| Crystal | Symmetry | Case | Functional | Remark | Result |
|---|---|---|---|---|---|
| Ni-Cu-Al compound Ni2CuAl4 | R3m, #160 | - | GGA-PBEsol | - | cell volume per atom 13.3 Å^3/atom |
| MoS3SeW | C2/m, #12 | two-dimensional structure, 1L | HSE06+D3(BJ) | - | calculated direct band gap 2.102 eV; mh* (harmonic average over directions) 0.440 m0 |
| Ag2Al3 | R-3m | - | EAM (force field) | doubtful: it relaxed to a cell whose proportions differ from the given one's by over 8% | cell volume per atom 16.6 Å^3/atom |
| Ca4ZnO5 (calcium zinc oxide) | I4, #79 | - | HSE | - | calculated band gap 4.86 eV |
| CuBiS2 | Fdd2 | (100) surface, 3.8 Å film | GGA-PBEsol | - | electron affinity χ 3.18 eV |
| Sr2TaNb4O9 (strontium tantalum niobium oxide) | P4/mmm, #123 | substitutional nitrogen impurity at the oxygen site (N(O)) (next to 2 Ta), sublattice concentration 1/18 | r2SCAN+D3(BJ) | - | substitution energy 2.38 eV |
| S6Se2Sn3Zr | P3m1, #156 | substitutional arsenic impurity at the sulfur site (As(S)) (site 4 of 6), sublattice concentration 1/18 | LDA | - | cell spin magnetic moment 0.999 μB; maximum local spin moment 0.221 μB |
| W-Mn compound WMn2 | P63/mmc, #194 | substitutional cobalt impurity at the manganese site (Co(Mn)) (site 1 of 2), with 4.17% cobalt | r²SCAN | - | unit-cell parameter a 4.663 angstrom; lattice parameter c 7.715 angstrom; average distance from the dopant site to its 6 nearest neighbors 2.383 angstrom; per-atom volume change ΔV/V0 -0.192 % |
| US2O9 | P-1 | N substituting for O (site 2 of 9), 2.78% N | N12-SX | - | calculated energy gap between occupied and unoccupied states 3.030 eV; cell spin magnetic moment 1 μB; maximum local spin moment 0.533 μB |
| Al-Cu compound Al2Cu | - | (010) thin film, thickness ≈ 8 Å, indexed as {110} in the underlying cubic cell | HSE | - | calculated band gap 0.00 eV |
| NiAs-type nickel sulphide | - | substitutional phosphorus impurity at the sulfur site (P(S)), -1.5% equibiaxial strain parallel to (0001), P doping level 8.33% | GGA-PBEsol | - | mean density of states in a window of roughly ±0.4 eV centred on EF 0.668 states/eV per atom |
| InBiO2 (indium bismuth oxide) | R-3m, #166 | substitutional cadmium impurity at the indium site (Cd(In)), sublattice concentration 1/7 | GGA-PBEsol | doubtful | substitution energy 1.05 eV |